First-principles data

the reaction MoCp(CO)2(NO)(g) → Mo(s) + 1/2 C2H4(g) + C2H2(g) + HCN(g) + 3 CO(g) by ωB97M(2) with measured sublimation enthalpies (remark: the same calculation in ωB97M-V missed its lab check) => ΔH_rxn(298 K) 3.27 eV